DFT results

HSE06@PBE predicts that a (010) slab of monoclinic caustic soda (d$_{slab}$ = 6.8 Å) has an ionization potential of 5.61 eV.
LAK predicts that a fluorine substitutional on oxygen (6-fold site) in Sr$_{2}$TiRuO$_{6}$ [I4/m] (F doping level: 8.33%) has an electronic density of states near the Fermi level (within about 0.4 eV) of 0.192 states/eV per atom, a DOS spin polarization near E$_{F}$ of -95.55 %, a net spin magnetic moment per cell of 3 μB and a largest local magnetic moment (spin contribution) of 1.319 μB.
PBE+D3(BJ) predicts that a nanosheet of NbWS$_{4}$ [Pmma] (layer number N = 1) has a cleavage energy of 0.57 J m⁻².
PBE+D3(BJ) predicts that a (001) slab of rock-salt strontium monosulfide (d$_{slab}$ = 14.9 Å) has an ionization potential of 4.54 eV.
PBE+D3(BJ) predicts that a neutral Ga vacancy (next to 1 Ga and 3 Se) in Ga2SeS [P-3m1] (32-atom cell, from the pure elements) has a formation energy E$_{f}$ of 2.92 eV.
PBEsol predicts that a tin substitutional on antimony in cuprostibite (dicopper antimonide) (1 of 8 replaced) has a length of lattice vector a of 3.950 Å, a lattice parameter c of 6.062 Å, an average bond length at the dopant site (9 nearest neighbors) of 2.742 Å and a ΔV$_{atom}$/V$_{atom}$ of -0.191 %.
PBEsol gives Cd4Se3S [P-43m] an E$_{f}$ of -0.57 eV per atom.
PBE predicts that a (100) slab of Nb$_{2}$CN [Imm2] (d$_{slab}$ = 7.5 Å) has an electronic density of states near the Fermi level (within about 0.2 eV) of 0.721 states/eV per atom.